trigonal Mn2RuC6N6 (P-31m), neutral interstitial H, periodic cell with 30 atoms by r2SCAN+rVV10 -> net spin moment of the cell 1 μB, largest spin moment on one atom 4.432 μB
kesterite Cu2ZnSnSe4 (I-4), Mn at the Sn position, 1 out of 4 by PBEsol -> net spin moment of the cell 3 μB, largest spin moment on one atom 3.540 μB
stannite Cu2ZnGeTe4, Cr at the Zn position, 1 out of 4 by r2SCAN -> net spin moment of the cell 3.999 μB, largest spin moment on one atom 3.892 μB
zinc-blende SiGe (F-43m), Rh substituting for Si, 1 in 16 by mBJ -> net spin moment of the cell 1 μB, largest spin moment on one atom 0.309 μB
ZnMoO4 (P2/c), Ge substituting for O (2-fold site), 12.5% Ge by TM -> net spin moment of the cell 2 μB, largest spin moment on one atom 1.448 μB
tetragonal La2FeAlO6 (I4/m), neutral vacancy on the Al sublattice, periodic cell with 40 atoms by r2SCAN (remark: not the ground state) -> net spin moment of the cell 17 μB, largest spin moment on one atom 3.616 μB
Ba2LaRuO6 (R-3), Pt substituting for Ru, 1 in 4 by mTASK (remark: not the ground state) -> net spin moment of the cell 8 μB, largest spin moment on one atom 2.197 μB
hexagonal Ta2NbVN4 (P-6m2), Mn at the vanadium position, 1 out of 4 by PBEsol+SOC (remark: doubtful) -> net spin moment of the cell 1.927 μB